DFT results

We ran r2SCAN meta-GGA on substitutional tantalum on the silicon site in 4H-SiC (4H polytype, quasi-cubic (k) Si site, charge +1) and found that its off-center displacement of Ta is 0.06 angstrom. When substitutional tantalum on the indium site in zinc-blende InAs (charge +2) is calculated with r2SCAN meta-GGA, the off-center displacement of Ta is 0.00 angstrom. We ran r2SCAN meta-GGA on substitutional tantalum on the aluminum site in B3 AlAs (neutral, 2 unpaired electrons) and found that its off-center displacement of Ta is 0.00 angstrom. When Ta on Al's site in wurtzite AlN in P63mc (charge +2) is calculated with r2SCAN meta-GGA, the off-center displacement of Ta is 0.07 angstrom.